Simulation summary

With MS-PBEl, we obtain for monoclinic HfTa2W8 (space group C2/m, no. 12) a DOS within ~0.4 eV of E_F of 0.511 states/eV per atom. Calculations on tetragonal Ga2Al4P3Sb3 (space group P-4m2, no. 115) (-3.6% biaxial strain in the (001) plane) with DFT-HSE06 yield a theoretical band gap of 0.9 eV.